CH3C(C)OH_ads on iridium (111) by rev-vdW-DF2 -> nearest surface Ir distance from adsorbate C 2.01 Å, maximum C-C bond length within the adsorbate 1.49 Å, r(C–H) within the adsorbate 1.10 Å, r(C–O) within the adsorbate 1.33 Å, r(O–H) within the adsorbate 0.99 Å